DFT results

Task: estimate the r2SCAN+SOC result for T2-phase Ta5GeB2 (r2SCAN-relaxed structure).
Answer: (ρ₀λ)_a, constant mean free path 19.3 ×10⁻¹⁶ Ω m², (ρ₀λ)_c, constant mean free path 22.9 ×10⁻¹⁶ Ω m² and ρ×λ figure of merit (constant mean free path, from the isotropic average of the conductivity tensor) 20.3 ×10⁻¹⁶ Ω m²

Task: estimate the hybrid DFT (HSE06) result for RuLu3 [Pnma, no. 62] (r2SCAN-relaxed structure, c < a < b).
Answer: (ρ₀λ)_a, constant mean free path 56.6 ×10⁻¹⁶ Ω m², b-axis ρ₀λ figure of merit in the constant-mean-free-path approximation 27.6 ×10⁻¹⁶ Ω m², (ρ₀λ)_c, constant mean free path 48.7 ×10⁻¹⁶ Ω m² and ρ×λ figure of merit (constant mean free path, from the isotropic average of the conductivity tensor) 40.3 ×10⁻¹⁶ Ω m²